First-principles data

We ran anisotropic Eliashberg theory in r2SCAN on Zr2CN (R-3m, No. 166) and found that its superconducting transition temperature from anisotropic Eliashberg theory with the r2SCAN functional is 2.7 K.
We ran anisotropic Eliashberg theory in r2SCAN on LiCa2Si2 (P4/mbm, No. 127) and found that its superconducting transition temperature from anisotropic Eliashberg theory with the r2SCAN functional is 0.0 K.